Simulation summary

Crystal & System & Functional & Remark & Segregation energy E_seg (zero: solute substituting in bulk Al₂O₃, negative: bound) [eV] \\
\hline
Ca substituting for Al at the (10-14) twin boundary in corundum Al2O3 & substituting for Al 0.2 Å from the boundary plane, charge -1, one solute atom per 0.67 nm² & r2SCAN meta-GGA & not checked against measurements; no finite-size charge correction; the two grains differ in potential & -1.61 \\